{"formula": "Li3Sc3HfSe8", "sg": "R-3m", "xc": "r2SCAN + spin-orbit coupling", "spin-splitting coefficient αCB [eV Å]": 0.00}
{"formula": "BaZrSeS2", "sg": "P4/mmm", "xc": "r2SCAN + spin-orbit coupling", "spin-splitting coefficient αCB [eV Å]": 0.00}
{"formula": "K2HfWO6", "sg": "Fm-3m", "xc": "r2SCAN + spin-orbit coupling", "spin-splitting coefficient αCB [eV Å]": 0.00}